{"compound": "Cu7Ga", "space_group": "P2/m", "method": "PBE", "⟨d_NN⟩ (Ga site, 12-fold coordination) [Å]": 2.614}
{"compound": "Mo3Fe3GaGe", "space_group": "Pm", "method": "PBE", "⟨d_NN⟩ (Ga site, 12-fold coordination) [Å]": 2.713}